First-principles data

Task: estimate the r2SCAN result for Se8V9 (space group No. 1).
Answer: total magnetic moment per atom 0.00 μ_B/atom

Task: estimate the r2SCAN result for BaClO3V (space group No. 62).
Answer: volume 17.1 A^3/atom

Task: estimate the r2SCAN result for GaO3Pr (space group No. 62) (at 600 kelvin).
Answer: phononic part of the thermal conductivity for heat flow along the crystallographic a axis 2.8 W m⁻¹ K⁻¹, lattice thermal conductivity along the b axis 3.1 W m⁻¹ K⁻¹ and κ_L along c 3.4 W m⁻¹ K⁻¹

Q: What does r2SCAN give for BaSc2S4 (space group Pnma)?
A: The root-mean-square displacement of Ba along one axis at 0 K is 0.038 angstrom, the root-mean-square displacement of Sc along one axis at 0 K is 0.047 angstrom and the root-mean-square displacement of S along one axis at 0 K is 0.051 angstrom.

Task: estimate the r2SCAN+U result for BaMoSbO6 (space group P312) (at 600 K).
Answer: phononic part of the thermal conductivity for heat flow along the crystallographic a axis 2.3 W m⁻¹ K⁻¹, lattice thermal conductivity along the b axis 2.3 W m⁻¹ K⁻¹ and κ_L along c 1.1 W m⁻¹ K⁻¹

Q: What does r2SCAN+SOC give for electrons in LiO8W2Y (space group No. 13) (remark: The electrons are so heavy that they may hop rather than move in bands, which the calculation assumes)?
A: The Seebeck coefficient (1e+18 cm⁻³ doping, 300 K) is -723 uV/K, the Seebeck coefficient (1e+19 cm⁻³ doping, 300 K) is -525 uV/K, the Seebeck coefficient (1e+20 cm⁻³ doping, 300 K) is -329 uV/K and the Seebeck coefficient (1e+21 cm⁻³ doping, 300 K) is -148 uV/K.

Q: What does r2SCAN+SOC give for holes in Mg2GaSbN4 (space group Pmn21)?
A: The Seebeck coefficient (1e+18 cm⁻³ doping, 300 K) is 654 uV/K, the Seebeck coefficient (1e+19 cm⁻³ doping, 300 K) is 457 uV/K, the Seebeck coefficient (1e+20 cm⁻³ doping, 300 K) is 266 uV/K and the Seebeck coefficient (1e+21 cm⁻³ doping, 300 K) is 110 uV/K.

Q: What does r2SCAN+SOC give for holes in Ba3CaGe2 (space group No. 72) (remark: The undoped crystal's own electrons and holes change the coefficient by 10 μV/K or more up to 10¹⁸ per cm³ at 300 K, up to 10¹⁹ at 600 K and up to 10²⁰ at 900 K, and the second set's often at heavier doping and lower temperature too. Those values, of which some even have their sign reversed, hang on the gap, and on giving electrons and holes the same relaxation time. r2SCAN usually makes a gap too narrow. HSE06 gives these bands a gap of 0.33 eV)?
A: The Seebeck coefficient (1e+18 cm⁻³ doping, 600 K) is -36 uV/K, the Seebeck coefficient (1e+19 cm⁻³ doping, 600 K) is 179 uV/K, the Seebeck coefficient (1e+20 cm⁻³ doping, 600 K) is 187 uV/K and the Seebeck coefficient (1e+21 cm⁻³ doping, 600 K) is 59 uV/K.